Compound; Case; Method; Bromine-indium distance in the transition-state geometry, for the bond that forms [Å]; Silicon-fluorine distance in the transition-state geometry, for the bond that forms [Å]; Interatomic Si-Br distance in the activated complex (bond cleaved by the reaction) [Å]; Interatomic F-In distance in the activated complex (bond cleaved by the reaction) [Å]; Lower bound on the imaginary frequency of the transition state [cm^-1]
fluorinated bixbyite In2O3(111) with 3.4 F/nm²; ligand transfer F* + SiBr4 → Br* + SiFBr3, which hands Br to a top In atom (originally bonded to 3 O and 3 F), lateral cell area of 1.78 nm²; r²SCAN+rVV10; 3.89; 1.97; 2.31; 2.37; 65